Simulation summary

crystal, space group, method, remark, result, measured
Mg(BH4)2, #119, r2SCAN, -, density ρ 0.54 g/cm³; E_hull (compound itself excluded from the hull) -30 meV/atom; cohesive energy 3.23 eV per atom, "Mg(BH4)2 (γ, Ia-3d): density = 0.5431 g/cm³"
KBH4, #160, r2SCAN, -, ε∞ 2.06; frequency of the lowest Γ-point optical mode 28 cm^-1; highest Γ-point phonon frequency including LO–TO splitting 2408 cm^-1, -
ScWC2, #194, PBEsol, -, charge-current spin polarization Pj (majority spin positive) 0.0 %, -
BaHfN2, #129, r2SCAN, without LO-TO splitting, highest-frequency Γ mode without LO–TO splitting 717 cm^-1, -